Computed values

According to r2SCAN, IrRh5 (No. 65) has a formation energy from the elements of -0.01 eV atom⁻¹.